Task: estimate the DFT-r2SCAN result for LaNiCuGa in R3m.
Answer: rigidity modulus 32.8 GPa, elastic modulus (E) 87.3 GPa, ν 0.33, crystal density 7.26 g/cm³, K 85.0 GPa and universal anisotropy index A^U 0.77

Q: What does DFT-r2SCAN give for SrMgAgZn2 in Imm2?
A: The plasma energy ħω_p is 5.94 eV, the rms electron group velocity at EF is 7.55 ×10⁵ m/s, the interconnect figure of merit ρλ is 11.3 ×10⁻¹⁶ Ω m², the plasma frequency along the direction where it is lowest is 5.54 eV, the largest intraband plasma frequency is 6.19 eV and the product of bulk resistivity and mean free path (ρ0λ) along the optimal axis is 9.99 ×10⁻¹⁶ Ω m².